Calculated properties

Task: estimate the PBEsol+DMFT at 600 K with a fixed double counting, paramagnetic result for Cr3GeC (space group Cmcm) (double counting: fixed, bands: pbesol, kelvin: 600).
Answer: paramagnetic DMFT band gap 0.0 eV, DFT+DMFT mass enhancement factor 2.10, DMFT Sommerfeld coefficient per mole of formula units 32.4 mJ/(mol K²), largest PM-state long-lived site magnetic moment along one axis calculated with DMFT 1.20 Bohr magnetons and largest equal-time local moment ⟨m_z²⟩^(1/2) from dynamical mean-field theory (DMFT) 2.32 Bohr magnetons